Calculated properties

According to rev-vdW-DF2, a 2D sheet of Ga2TeSe [R3m] (3-layer) (remark: doubtful) has an electron affinity (EA) of 4.18 eV.

At the PBE+D3(BJ) level, MgCdZn2O4(010) [Cm] (6.7-Å-thick slab) shows an electron affinity (EA) of 4.27 eV.

According to GGA-PBE, a 2D sheet of As4SeS5 has an electron affinity (EA) of 3.75 eV.

According to GGA-PBEsol, TiGeO4(100) [Cmmm] (12.8-Å-thick slab) has an electron affinity (EA) of 6.02 eV.

At the HSE06@PBE level, the (001) surface of SnSi3 [Cmcm] (8.0 Å film, hydrogen-capped) shows an electron affinity (EA) of 3.23 eV.

According to HSE06@PBE, BeZn2S2Te(010) [Imm2] (3.9-Å-thick slab) has an electron affinity (EA) of 2.44 eV.

At the r²SCAN level, β-SnTe(001) (18.9-Å-thick slab) shows an electron affinity (EA) of 3.61 eV. Experimentally, SnTe (Fm-3m) has an electron affinity of 4.2 eV (8e+20 carriers per cm³, from Al-Al2O3-SnTe junction, tunnelling).

According to HSE06@PBE, LiYNCl(11-20) [R3m] (3.5-Å-thick slab) has an electron affinity (EA) of 1.56 eV.